Calculated properties

- Hf_W + H adatom pair in a suspended 2H-WS2 monolayer: HSE06 (remark: the same atoms are lower as another defect; not checked against measurements) formation energy when neutral (from hcp Hf, H2 gas and bcc W) -0.03 eV
- Nb on B's site in free-standing monolayer h-BN: HSE06 (remark: depends on the cell's size; not checked against measurements) E_form (neutral, ref. bcc Nb and α-B) 5.95 eV
- single W-for-Se substitution in a freestanding 2H-WSe2 monolayer strained in plane to εxx = εyy = −2%: r²SCAN+rVV10 (remark: the same atoms are lower as another defect; not checked against measurements) formation energy when neutral (from bcc W and solid Se) 6.30 eV, ΔEf, neutral charge state, W-rich conditions 5.51 eV, ΔEf, neutral charge state, Se-rich conditions 7.88 eV
- Ta_Zr in free-standing monolayer 1T-ZrS2: r²SCAN+rVV10 (remark: a lower bound, as the guest's own compounds aren't counted; not checked against measurements) E^f(q = 0) at the Zr-rich limit, Ta chemical potential set by bulk bcc Ta 2.32 eV, E^f(q = 0) at the S-rich limit, Ta chemical potential set by bulk bcc Ta -2.87 eV
- N on Te's site in free-standing monolayer GaTe: HSE06 (remark: not checked against measurements) defect formation energy in the neutral charge state, with chemical potentials set by N2 gas and solid Te 2.41 eV
- Nb_Mo + H adatom pair in a suspended 2H-MoSe2 monolayer: HSE06 (remark: the same atoms are lower as another defect; not checked against measurements) formation energy when neutral (from bcc Nb, H2 gas and bcc Mo) -0.11 eV
- Co interstitial inside the layer of free-standing monolayer 1T-PtSe2: HSE06 (remark: depends on the cell's size; a hybrid suits the metal reservoir poorly; not checked against measurements) E_f^0 referenced to hcp cobalt 1.09 eV
- phosphorus atom replacing indium in a free-standing InSe monolayer: rev-vdW-DF2 (remark: a lower bound, as the guest's own compounds aren't counted; not checked against measurements) formation energy of the neutral defect under In-rich conditions, with P from black P 2.12 eV, formation energy of the neutral defect under Se-rich conditions, with P from black P 1.23 eV
- cross-layer V_S–Cl_S complex in freestanding single-layer 2H-MoS2: r²SCAN+rVV10 (remark: not checked against measurements) neutral formation energy from Cl2 gas and α-S 3.37 eV
- oxygen atom replacing bismuth in a free-standing BiOCl monolayer: rev-vdW-DF2 (remark: not checked against measurements) defect formation energy in the neutral charge state, with chemical potentials set by O2 gas and solid Bi 6.32 eV
- extra Au atom on the surface of free-standing puckered monolayer GeSe: r²SCAN+rVV10 (remark: not checked against measurements) formation energy for charge state q = 0, with μ_Au from face-centered cubic Au 1.79 eV
- Cr_Hf in free-standing monolayer 1T-HfS2: rev-vdW-DF2 (remark: depends on the cell's size; a lower bound, as the guest's own compounds aren't counted; not checked against measurements) E^f(q = 0) at the Hf-rich limit, Cr chemical potential set by bulk bcc Cr 3.76 eV, E^f(q = 0) at the S-rich limit, Cr chemical potential set by bulk bcc Cr -0.96 eV
- W substitutional at the Te site of freestanding single-layer 2H-WTe2: r²SCAN+rVV10 (remark: not checked against measurements) formation energy when neutral (from bcc W and solid Te) 4.81 eV
- Y on Te's site in free-standing monolayer 2H-MoTe2: rev-vdW-DF2 (remark: a lower bound, as the guest's own compounds aren't counted; not checked against measurements) zero-charge defect formation energy, molybdenum-rich growth conditions, bulk hcp Y as reference phase 0.78 eV, zero-charge defect formation energy, tellurium-rich growth conditions, bulk hcp Y as reference phase 1.04 eV
- Re_Hf in free-standing monolayer 1T-HfSe2: HSE06 (remark: a hybrid suits the metal reservoir poorly; not checked against measurements) formation energy when neutral (from hcp Re and hcp Hf) 4.38 eV
- chlorine atom replacing oxygen in a free-standing SnO monolayer: r²SCAN+rVV10 (remark: the same atoms are lower as another defect; not checked against measurements) formation energy when neutral (from Cl2 gas and O2 gas) 2.89 eV
- W replacing one Se atom in an isolated Janus WSSe monolayer of 2H type: r²SCAN+rVV10 (remark: not checked against measurements) formation energy when neutral (from bcc W and solid Se) 6.34 eV
- Sb-for-Sn substitution in suspended single-layer SnSe with puckered (phosphorene-like) structure: HSE06 (remark: a lower bound, as the guest's own compounds aren't counted; not checked against measurements) formation energy of the neutral defect (Sn-rich, Sb from solid Sb) 1.32 eV, formation energy of the neutral defect (Se-rich, Sb from solid Sb) 0.53 eV
- Cl-for-S substitution in suspended single-layer penta-PdS2: rev-vdW-DF2 (remark: a lower bound, as the guest's own compounds aren't counted; not checked against measurements) neutral dopant formation energy in S-rich conditions with Cl2(g) as the Cl reference 0.43 eV, neutral dopant formation energy in Pd-rich conditions with Cl2(g) as the Cl reference 0.14 eV
- N_S in free-standing monolayer 1T-PtS2: HSE06 (remark: a hybrid suits the metal reservoir poorly; a lower bound, as the guest's own compounds aren't counted; not checked against measurements) neutral dopant formation energy in Pt-rich conditions with N2(g) as the N reference 2.63 eV, neutral dopant formation energy in S-rich conditions with N2(g) as the N reference 3.35 eV
- vacancy on an outer site of N in free-standing monolayer WSi2N4: r²SCAN+rVV10 (remark: not checked against measurements) uncharged-defect formation energy (μ from N2 gas) 5.72 eV
- nitrogen atom replacing molybdenum in a free-standing MoSi2N4 monolayer: rev-vdW-DF2 (remark: not checked against measurements) formation energy when neutral (from N2 gas and bcc Mo) 9.88 eV